Compound & Case & Functional & Remark & Isotropic Ge-73 hyperfine coupling of the atom with the most spin (charge state -1) [MHz] \\
\hline
Ge3≡Ge• center with its central Ge replaced by N near the interface between GeO$_{2}$ and Ge(001) & 1.4 Å on the germanium side of interface no. 2 & hybrid DFT (HSE06) & one site in one model; this method missed its lab check & -315.3 \\